Calculations on Y2Au2Sn in Immm with PBEsol yield a lowest q = 0 optical phonon frequency ν_opt (minus sign if imaginary) of 27.96 cm^-1.
Calculations on AgCu8 in I4/mmm (+2.4% biaxial strain in the (001) plane) with r²SCAN yield a lowest q = 0 optical phonon frequency ν_opt (minus sign if imaginary) of 66.11 cm^-1.
Calculations on Nb5Ir in Cmmm (on the lattice of V5Ir) with SevenNet-l3i5 (machine-learned potential) yield a lowest q = 0 optical phonon frequency ν_opt (minus sign if imaginary) of 81.44 cm^-1.
Calculations on Ti3WPd2 in Cmmm (at 3 GPa) with PBEsol yield a lowest q = 0 optical phonon frequency ν_opt (minus sign if imaginary) of 103.9 cm^-1.
Calculations on Li2Mg2InGaO6 in C2 with HSE06 yield a lowest q = 0 optical phonon frequency ν_opt (minus sign if imaginary) of 163.9 cm^-1.
Calculations on Ca2NiPtGa in Imm2 (at 1.5 GPa) with MACE-MPA-0 (machine-learned potential) yield a lowest q = 0 optical phonon frequency ν_opt (minus sign if imaginary) of 90.56 cm^-1.
Calculations on In5PAs4 in I-4 with PET-OMAD-S (machine-learned potential) yield a lowest q = 0 optical phonon frequency ν_opt (minus sign if imaginary) of 59.01 cm^-1, a mean κ_lat (T = 300 K) of 19.80 W/mK, a lattice thermal conductivity perpendicular to the c axis at 300 K of 19.89 W/mK, a c-axis lattice thermal conductivity at 300 K of 19.62 W/mK and an average κ_L at 300 K (isotopically pure) of 19.83 W/mK. Experimentally, InAs0.8P0.2 (alloy, F-43m) has a thermal conductivity of 0.15 W/(cm K) (polycrystal, 300 K, melt-grown).
Calculations on B4PAs2Sb in R3m (+1% biaxial strain in the (11-20) plane) with GFN1-xTB (tight binding) yield a lowest q = 0 optical phonon frequency ν_opt (minus sign if imaginary) of 78.50 cm^-1.
Calculations on Hf2ZrRh in P4/mmm (-1.6% uniaxial strain along [110]) with PBEsol yield a lowest q = 0 optical phonon frequency ν_opt (minus sign if imaginary) of 81.06 cm^-1.
With PBEsol, we obtain for B20 NiSi (+2.4% uniaxial strain along [001], other dimensions held) a lowest q = 0 optical phonon frequency ν_opt (minus sign if imaginary) of 98.32 cm^-1.
Calculations on Ta3ZrW2 in P4/mmm (+3% uniaxial strain along [001], other dimensions held) with PET-OMAD-S (machine-learned potential) yield a lowest q = 0 optical phonon frequency ν_opt (minus sign if imaginary) of 60.83 cm^-1.
With MACE-MPA-0 (machine-learned potential), we obtain for Rb4RuO4 in C2/m a lowest q = 0 optical phonon frequency ν_opt (minus sign if imaginary) of 71.30 cm^-1.
With r²SCAN, we obtain for Hg3SnS2Te2 in P3m1 (at 6 GPa) a lowest q = 0 optical phonon frequency ν_opt (minus sign if imaginary) of -34.03 cm^-1.
Calculations on CuNbF6 in Fm-3m with SevenNet-l3i5+D3(BJ) (machine-learned potential) yield a lowest q = 0 optical phonon frequency ν_opt (minus sign if imaginary) of -62.13 cm^-1.
With PET-MAD-S 1.6 (machine-learned potential), we obtain for LaAgTe in P4/nmm (+0.75% uniaxial strain along [100]) a lowest q = 0 optical phonon frequency ν_opt (minus sign if imaginary) of 32.50 cm^-1.
With LDA, we obtain for BiSeCl in Pmmn a lowest q = 0 optical phonon frequency ν_opt (minus sign if imaginary) of -54.59 cm^-1.
Calculations on PdNO2F6 in Cmmm (at 1.5 GPa) with rVV10 yield a lowest q = 0 optical phonon frequency ν_opt (minus sign if imaginary) of -33.03 cm^-1.
Calculations on Ba2PbGeO6 in P2_1 with r²SCAN yield a lowest q = 0 optical phonon frequency ν_opt (minus sign if imaginary) of 36.87 cm^-1, a one-third of the trace of the high-frequency dielectric tensor of 3.548 and a polarization-averaged long-wavelength refractive index of 1.884.
With GAM, we obtain for Ca2ZnO2ClBr in I4mm a lowest q = 0 optical phonon frequency ν_opt (minus sign if imaginary) of 59.06 cm^-1, a one-third of the trace of the high-frequency dielectric tensor of 3.590, a polarization-averaged long-wavelength refractive index of 1.895 and a Δn (n_e − n_o) of -0.036.
Calculations on CaZnSi in P4/nmm with PET-OMAD-S (machine-learned potential) yield a lowest q = 0 optical phonon frequency ν_opt (minus sign if imaginary) of 115.0 cm^-1.
Calculations on CaCoF6 in R-3m (on the lattice of BaCoF6) with PBEsol (remark: doubtful) yield a lowest q = 0 optical phonon frequency ν_opt (minus sign if imaginary) of -122.5 cm^-1.
With PBEsol, we obtain for Sr2AuAl in R3m a lowest q = 0 optical phonon frequency ν_opt (minus sign if imaginary) of 74.60 cm^-1.
With MACE-MPA-0 (machine-learned potential), we obtain for LaPdGaAl2 in Imm2 a lowest q = 0 optical phonon frequency ν_opt (minus sign if imaginary) of 75.03 cm^-1.
Calculations on Sn2Ge9Si in P3m1 with GFN1-xTB (tight binding) yield a lowest q = 0 optical phonon frequency ν_opt (minus sign if imaginary) of 24.18 cm^-1.